Computed values

* tetragonal Ag$_{4}$CuAuBi$_{2}$Te$_{8}$ (space group I$\bar{4}$m2, no. 119): PET-OMat-S (machine-learned potential) volume per atom 29 A^3/atom
* rhombohedral NaLaZr$_{2}$O$_{6}$ (space group R3, no. 146), -0.75% uniaxial deformation along [1$\bar{1}$00]: PBEsol (remark: doubtful) directionally averaged hole effective mass (harmonic mean) 3.688 m₀
* Ti2W2AgCu5 (space group P4mm): PET-OMat-S (machine-learned potential) (remark: without LO-TO splitting) highest optical phonon frequency at Γ 275 1/cm
* Ti2Ta3V3 (space group Immm): SevenNet-0 (machine-learned potential) K$_{0}$ 183 GPa